First-principles data

Sr2BaI6 [#15]
functional: r2SCAN+rVV10
volume: 45 Å³/atom

alacranite (As8S9) [P2/c]
functional: r2SCAN+rVV10
formation energy from the elements: -0.2 eV/atom

Y4C5(101) surface [#10]
functional: r²SCAN
electron work function: 3.5 eV

MoZnO2 [#166]
functional: r2SCAN+U
maximum magnetic moment on an individual atom: 1.71 μ_B
magnetization: 0.00 T
spin polarization ratio at the Fermi energy (absolute value): 0.00 %
energy gain of the FM state over the most stable alternative spin configuration: -88 meV per magnetic atom

orthorhombic perovskite TiCaO3, bands: hse06, direction: fastest, kelvin: 300, field: 100, length: 50
functional: ensemble Monte Carlo (on r2SCAN's valleys corrected by HSE06)
remark: with imaginary phonons left out
electron drift velocity at 100 kV/cm: 0.52 10⁷ cm/s
mean electron energy ⟨E⟩ (F = 100 kV/cm): 0.049 eV
average electron transit velocity for the first 50 nm traveled in a 100 kV/cm field: 0.50 10⁷ cm/s
MC-simulated electron mobility μ_n along the applied field: 77 cm²/Vs

Ti2SbSe6 [#12]
functional: rev-vdW-DF2
calculated density: 5.32 g/cm^3
energy relative to competing phases: 49 meV/atom
DOS at the Fermi level: 0.32 per eV per atom

spinel MgGa2O4 [Fd-3m]
functional: HSE
computed E_g^dir: 5.14 eV

MgGa2SiN4 [I-42m], (110) surface
functional: r²SCAN
remark: from the mean of two faces 0.9 eV apart
depth of the conduction band minimum below the vacuum level in semilocal DFT: 2.76 eV
semi-local DFT ionization potential (IP): 6.08 eV